{"formula": "β-Al0.75Ga1.25O3/β-Al1.25In0.25Ga0.5O3 heterostructure, (001) orientation, at the in-plane lattice constant of β-Al1.25In0.25Ga0.5O3", "xc": "a dielectric-dependent hybrid+SOC", "remark": "this method failed a lab check: barrier for holes", "valence band offset Ev(β-Al0.75Ga1.25O3) − Ev(β-Al1.25In0.25Ga0.5O3) [eV]": 0.146}
{"formula": "AuGa/4H-SiC(000-1) interface", "xc": "r2SCAN with HSE06 band edges", "remark": "this method failed its lab check", "n-SBH [eV]": 2.19, "p-SBH [eV]": 0.95}
{"formula": "amorphous Sc0.5Si0.5O1.5N0.17/4H-SiC interface", "xc": "DFT-r2SCAN", "remark": "a learned potential made the glass", "density ρ of the insulating film [g cm⁻³]": 2.927, "electronic dielectric constant of the gate insulator": 3.142}
{"formula": "MoPt2Si3 on Ge(110)", "xc": "r2SCAN with HSE06 band edges", "remark": "this method failed its lab check", "n-SBH [eV]": 0.70, "p-SBH [eV]": -0.05}
{"formula": "Ti4P3/4H-SiC(000-1) interface", "xc": "DFT-r2SCAN", "interface energy [J m-2]": 2.03}
{"formula": "R-3m KErS2(10-14)/P-4m2 AlInP2(100) [zincblende (110)] interface", "xc": "r2SCAN+rVV10 with HSE06 band edges", "remark": "4f levels left out", "valence band offset Ev(KErS2) − Ev(AlInP2) [eV]": -0.99, "conduction band offset Ec(KErS2) − Ec(AlInP2) [eV]": 0.03}
{"formula": "interface between Ag(001) and polar orthorhombic hafnia-structured HfO2(210)", "xc": "r2SCAN+rVV10 with HSE06 band edges", "n-SBH [eV]": 2.60}
{"formula": "Cr/4H-SiC(0001) interface", "xc": "DFT-r2SCAN", "interface energy [J m-2]": 2.35}
{"formula": "P-4m2 InGaP2(001) [zincblende (100)]/Fm-3m SrO(100) interface", "xc": "r2SCAN+rVV10", "separation work [J m-2]": 0.88, "d_min (film–substrate) [Å]": 1.91, "interfacial dipole [eV]": 2.70}
{"formula": "Sr0.5Pb0.5Sn0.75Ti0.25O3/Sr0.5Pb0.5SnO3 heterostructure, (001) orientation, at the in-plane lattice constant of Sr0.5Pb0.5SnO3", "xc": "a dielectric-dependent hybrid+SOC", "remark": "this method failed a lab check: barrier for electrons", "conduction band offset Ec(Sr0.5Pb0.5SnO3) − Ec(Sr0.5Pb0.5Sn0.75Ti0.25O3) [eV]": -0.820}
{"formula": "Pm-3m Ti3AlC(100)/I4/m Ti4O5(001) interface", "xc": "r2SCAN+rVV10", "separation work [J m-2]": 3.91, "d_min (film–substrate) [Å]": 2.04, "work function difference (Ti3AlC minus Ti4O5) [eV]": 2.34}
{"formula": "interface between Ni(111) and polar orthorhombic hafnia-structured ZrO2(210)", "xc": "r2SCAN+rVV10 with HSE06 band edges", "n-SBH [eV]": 2.10, "observed": "Ni on ZrO2: Schottky barrier for electrons = 3.2 eV (ALD film on (100) Si, internal photoemission)"}
{"formula": "bilayer SrHI", "xc": "r2SCAN+rVV10", "remark": "this method failed a lab check: normal stiffness", "normal traction–separation stiffness [GPa/nm]": 23.6}
{"formula": "Pnnm PtGe2(110) on F-43m InP(110)", "xc": "r2SCAN+rVV10", "remark": "this method failed a lab check: work of separation", "separation work [J m-2]": 0.87}
{"formula": "crystalline W3Cr deposited on amorphous Al2O3, with 7 interfacial O atoms per nm²", "xc": "DFT-r2SCAN", "remark": "a learned potential made the glass", "Φm of the separated electrode [eV]": 5.462, "unrelaxed W_sep [J m-2]": 2.168}
{"formula": "I4/mmm TiGa3(101)/P21/m Pt6Si5(001) interface", "xc": "r2SCAN+rVV10", "separation work [J m-2]": 3.13, "d_min (film–substrate) [Å]": 2.43, "work function difference (TiGa3 minus Pt6Si5) [eV]": -0.65}
{"formula": "GeI2/HfNBr heterobilayer", "xc": "r2SCAN+rVV10 with HSE06 band edges", "conduction band offset Ec(GeI2) − Ec(HfNBr) [eV]": 0.441}
{"formula": "Pm-3m YMg(110) on R3c LiNbO3(11-20)", "xc": "r2SCAN+rVV10", "remark": "this method failed a lab check: work of separation", "separation work [J m-2]": 2.34}
{"formula": "Sn3La on amorphous ZrO2", "xc": "r2SCAN with HSE06 band edges", "remark": "a learned potential made the glass; doubtful", "p-SBH [eV]": 4.204}
{"formula": "Ir(111) on BiOCl(001) (matlockite structure)", "xc": "r2SCAN+rVV10 with HSE06 band edges", "n-SBH [eV]": 0.46}
{"formula": "Sc-doped W at 550 K", "xc": "DFT-r2SCAN", "Gibbs free energy of grain boundary segregation [eV]": -0.725, "segregation energy at the most favorable site [eV]": -0.772, "solute misfit volume [Å³]": 2.428}
{"formula": "interface between Ru(0001) and tetragonal zirconia-structured HfO2(101)", "xc": "r2SCAN+rVV10 with HSE06 band edges", "n-SBH [eV]": 2.39}
{"formula": "P6222 NbGe2(10-10)/P-4m2 AlInP2(100) [zincblende (110)] interface", "xc": "r2SCAN+rVV10", "remark": "this method failed a lab check: work of separation", "separation work [J m-2]": 1.44}
{"formula": "RhSn/c-BN(001) interface", "xc": "DFT-r2SCAN", "interface energy [J m-2]": 4.73}